First-principles data

amorphous mixed oxide of indium, gallium and zinc in the atomic proportions 3:1:2, O atom (bonded to 3 In and 1 Zn; 3.53 Å from the defect) at interstitial H (charge -1; as a hydroxyl; nearest metals In at 2.6 Å, In at 2.6 Å, Ga at 2.7 Å, Zn at 2.8 Å and In at 3.1 Å)
functional: r²SCAN
remark: such values missed their lab check; a learned potential made the glass; it may ionize in a larger cell; metals trap two of the electrons, and in HSE06 such forms are almost never as stable as charge +1
C_Q (e²qQ/h) of ¹⁷O: 3.16 MHz
asymmetry ηQ of the quadrupole coupling tensor: 0.46

CH3 adsorbate on Pt(111)
functional: RPBE//rev-vdW-DF2
remark: the same calculation in rev-vdW-DF2 missed its lab check on binding energies
ΔG_ads (harmonic approximation, 200 °C, 10 Pa): -0.55 eV
ΔG_ads (harmonic approximation, 300 °C, 10 Pa): -0.33 eV
ΔG_ads (harmonic approximation, 400 °C, 10 Pa): -0.10 eV

Si–O bond scission in Si(OSiH3)2(OCH3)-OSiH3, a molecular model of SiO2, via acidic hydrolysis with H3O⁺ in water, extra explicit waters: 3, etchant: 1 M, mechanism: associative, path: alternative to the lowest found
functional: ωB97M-V/SMD//B3LYP-D4
remark: this method missed its lab check; probably too high, as the hydronium must stay beside the bond
activation free energy at 25 °C (largest rise from the reactants or any earlier minimum): 95.2 kJ/mol

Sc(CH3)Cl2* dissociation into ScCl2* and CH3* on the Al/Sc-terminated Al3Sc(111) surface
functional: RPBE//rev-vdW-DF2
intrinsic activation energy of the surface step, from the adsorbed reactant: 0.60 eV

aqueous-phase transformation of the distorted octahedral complex [ZrBr(OH)3(H2O)2] into the trigonal bipyramidal complex [ZrBr(OH)3(H2O)] (both singlets), balancing H2O in the liquid state
functional: LC-ωPBE-D3(BJ)/SMD//B3LYP-D4 with no outer waters
remark: not checked against measurements
ΔG⦵ at 25 °C: 25.0 kJ/mol

diffusion of the Si self-interstitial along the Σ9 (221)[1-10] symmetric tilt grain boundary in fluorite CoSi2
functional: PBEsol
remark: not checked against measurements; a path might leave an antisite behind; the defect's lowest form includes an antisite, and might come apart
migration barrier along the easiest direction, referenced to bulk: -2.05 eV
migration barrier in the easiest direction minus the bulk's, plus the segregation energy: -2.70 eV

4H-SiC, B on the C site, at the k site of C, total magnetic moment 2 μ_B for q = +1 and 1 μ_B for q = 0
functional: DD-r²SCAN
configuration-coordinate difference ΔQ between the q = +1 and q = 0 equilibrium geometries: 0.77 amu^½ Å
maximum ionic displacement between the +1 and 0 charge states: 0.07 Å

isolated neutral Si–Hg atom pair, lowest state found, E(AB) − E(A) − E(B)
functional: scalar-relativistic MP2
remark: not checked against measurements
energy relative to the separated atoms at R = 1.1 Å: 85.26 eV
energy relative to the separated atoms at R = 1.2 Å: 54.73 eV
energy relative to the separated atoms at R = 1.3 Å: 35.49 eV
energy relative to the separated atoms at R = 1.4 Å: 23.08 eV
energy relative to the separated atoms at R = 1.5 Å: 14.94 eV
energy relative to the separated atoms at R = 1.6 Å: 9.536 eV

splitting of the silicon–hydrogen bond of SiH2(GeH3)–H (a cluster mimicking SiGe) by solvent water, pure water, 3 explicit water molecules added, direct reaction, no adduct formed
functional: ωB97M-V/SMD//B3LYP-D4
remark: this method missed its lab check
activation free energy at 25 °C (largest rise from the reactants or any earlier minimum): 130.4 kJ/mol
log10 of the per-bond transition state theory rate in s⁻¹ at 25 °C in pure H2O: -10.1

polar Pca2₁ phase of HfO2 with 6.25 cat.% Y and compensating vacancies on 1.56% of O sites, biaxially strained (+2%) (001) film, one Hf30Y2O63 special quasi-random supercell, monodomain state, direction 1 the long axis and direction 3 the polar axis, with P measured from fluorite
functional: LDA
remark: not checked against measurements
stiffness matrix element C44: 86 GPa
stiffness matrix element C55: 76 GPa
stiffness matrix element C66: 110 GPa

polar orthorhombic (Pca21) Hf0.5Zr0.5O2, polar-phase (001) in-plane lattice, ε∥ = +2%, this phase in its lowest-energy epitaxial orientation, single quasirandom Hf16Zr16O64 supercell
functional: LDA
remark: not checked against measurements
shortest lattice parameter of the pseudocubic cell: 4.929 Å
intermediate pseudocubic lattice parameter: 5.097 Å
max(apc, bpc, cpc): 5.302 Å

the gas-phase ligand exchange MoO2F2 + SiH3N(CH3)2 → MoO2(N(CH3)2)F + SiH3F
functional: transition-state theory with Eckart tunneling on ωB97M-V//ωB97X-D3(BJ)
remark: not checked against measurements; overstated, as the saddle lies below the reactants
log10 of the ratio of reaction rate to collision rate at 100 °C in the high-pressure limit: -3.1
log10 of the ratio of reaction rate to collision rate at 200 °C in the high-pressure limit: -3.8
log10 of the ratio of reaction rate to collision rate at 300 °C in the high-pressure limit: -4.3
log10 of the ratio of reaction rate to collision rate at 400 °C in the high-pressure limit: -4.6

bare cubic TaN(100), distorted, reaction MoO2Cl2 → MoOCl2* + O*, lateral cell area 1.54 nm², under 10 Pa of gas
functional: transition-state theory on rev-vdW-DF2//r²SCAN+rVV10
remark: this method missed its lab check on sticking probabilities; a higher saddle may lie on the way; its electronic state is in doubt; other bonds change too; the ideal slab's distortion is peculiar to this cell; the saddle may be that of another motion; with estimated vibrations
log10 of the first-order rate constant for reaction of the adsorbed species, in s⁻¹, at 250 °C: 0.8

gas-phase dissociation Ru(MeCp)(dmpd) → Ru(MeCp) + dmpd, dmpd: 2,4-dimethylpentadienyl
functional: PBE0-D3(BJ)//ωB97X-D3(BJ)
remark: not checked against measurements
dissociation energy at 0 K: 5.08 eV

InGaZnO4 quenched into the amorphous state at 270 K ps⁻¹, hydroxyl's O at interstitial H (charge -1; with two electrons trapped on metals)
functional: HSE06 on r²SCAN geometries
remark: such values missed their lab check; a learned potential made the glass; some sites may ionize in a larger cell; some sites aren't minima in HSE06; most sites include a lasting rearrangement of the glass; most sites are probably less stable than at charge +1
¹⁷O C_Q magnitude (mean of 32 sites): 5.64 MHz
minimum absolute nuclear quadrupole coupling constant C_Q of oxygen-17 among 32 sites: 3.51 MHz
maximum absolute nuclear quadrupole coupling constant C_Q of oxygen-17 among 32 sites: 7.36 MHz
1σ dispersion in the magnitude of C_Q (e²qQ/h) for ¹⁷O over 32 sites: 1.12 MHz
average absolute ¹⁷O quadrupole coupling constant C_Q for the 3 sites where O is bonded to 2 Ga and 1 Zn: 5.17 MHz
size of the quadrupole coupling C_Q of ¹⁷O (mean over the 4 sites where it's bonded to 2 In): 5.99 MHz

[Ti(H3SiO4)(OH)3(H2O)2]⁰(aq), distorted octahedral, singlet, ligand bound by 1 O, protonated at O ×3; ligand, in any protonation state: silicate
functional: B3LYP-D4/C-PCM with no outer waters
harmonic wavenumber of the highest-frequency mode: 3829 cm-1

porous organosilica glass (SiCOH) with Me/Si = 2/3 (simulation cell: Si27C18O45H54), reaction Si-CH3 + HCl → Si-Cl + CH4 of one molecule with one Si-CH3 bond, at one 1.84 Å bond picked for a low transition state, with the attacked Si bonded to O at 1.62, O at 1.62, O at 1.63 and C at 1.84 Å, and the leaving C to 3 H and 1 Si at angles of 111°, 111° and 112° to the bond, before the molecule comes
functional: r²SCAN+rVV10
remark: the glass is a bond-switching model
Bader charge on Si at the site of attack: 3.16 e
Bader charge on the leaving C atom: -0.80 e

clean Si(001)-2x1, one subsurface Ge just under the site, reaction SiH3CH3(g) → SiH2CH3* + H* (dissociative adsorption) at the two atoms of one dimer (bare Si and bare Si), surface cell area 2.36 nm²
functional: HSE06-D3(BJ)//r²SCAN+rVV10
remark: not checked against measurements
adsorption energy of the reactant before it reacts (negative values mean binding): -0.75 eV
reaction energy relative to the separated reactants: -2.43 eV

transition state of the gas-phase ligand exchange Pt(MeCp)(CH3)3 + Al(CH3)3 → Pt(CH3)4 + Al(MeCp)(CH3)2, S = 0 pathway, step 1 of 2
functional: ωB97X-D3(BJ)
Al–C separation for the bond created by the reaction: 2.49 Å
Al-C MBO (bond formed on reaction): 0.28

non-crystalline SiO2 with 4.1 surface OH groups per square nanometer, tricarbonyl(trimethylenemethane)ruthenium adsorbed on a full inhibitor layer of butanoic acid (bound by nPrCOOH + OH* → C4H7O2* + H2O; 3.4 per nm²), lateral cell area 1.45 nm², under 10 Pa of gas
functional: transition-state theory on r²SCAN+rVV10
remark: not checked against measurements; one patch of a glass that a learned potential made; the slab has a lower form; with estimated vibrations
log10 θeq of the intact molecule at 250 °C, neglecting reactions: -7.8

gas-phase ligand exchange Ru(dmpd)2 + AlH3 → RuH(dmpd) + AlH2(dmpd), dmpd: 2,4-dimethylpentadienyl
functional: PW6B95-D3(BJ)//ωB97X-D3(BJ)
remark: not checked against measurements; one step's saddle wasn't found in DFT
TS enthalpy at 298 K relative to separated reactants (singlet pathway, step 1 of 2): 9.0 kJ/mol

*SiH3N(C(CH3)(NCH3))(CH3) → *Me-amd + *SiH3 on RuSi(110) (CsCl type, Ru/Si-term.), Me-amd: N,N'-dimethylacetamidinate
functional: harmonic transition-state theory on optB88-vdW//rev-vdW-DF2
remark: the same calculation in rev-vdW-DF2 missed its lab check on barriers; it probably has a faster way to split
log10 of the forward rate constant in s⁻¹ at 200 °C: 4.7
log10 of the forward rate constant in s⁻¹ at 300 °C: 6.1
log10 of the forward rate constant in s⁻¹ at 400 °C: 7.0
log10 of the backward rate constant in site⁻¹ s⁻¹ at 300 °C and unit coverages: 4.9
log10 of the probability of reaction per surface impingement from the gas at 300 °C: 0.0

GaN, Fe at an interstitial site, charge +1, spin 3/2, about C3v symmetry, nucleus: Ga with 4 N at 1.94 to 1.95 Å, 3.83 Å from the atom with the most spin, mean of 3 alike
functional: r²SCAN on HSE06 geometries
remark: the isotropic part lacks core polarization; in a test radical the isotropic part was over 25% off the all-electron value
A_iso(⁶⁹Ga): -0.92 MHz
⁶⁹Ga anisotropic hyperfine parameter b (A∥ = a + 2b): 0.35 MHz

reaction IrO(MeCp)* → Ir(MeCp)* + O* on Ir(111)
functional: rev-vdW-DF2
remark: this method puts whole depositions too far uphill
surface reaction energy ΔE, each adsorbate in its own cell: -0.25 eV